Simulation summary

- gaseous NbCl4(OSiMe3): PBE0-D3(BJ) molecular dipole moment 4.84 D, HOMO level -8.41 eV, computed HOMO-LUMO energy gap 4.67 eV, zero-point correction 317.0 kJ mol⁻¹, standard molar entropy at 298 K 558 J/(mol K), strongest IR band position (harmonic) 966 cm^-1
- the reaction MoO(OH)Br2* → MoO2Br2* + H* on Si-terminated hexagonal MoSi2(10-11): optB88-vdW//rev-vdW-DF2 (remark: this method puts whole depositions too far uphill) surface reaction energy ΔE, each adsorbate in its own cell -0.67 eV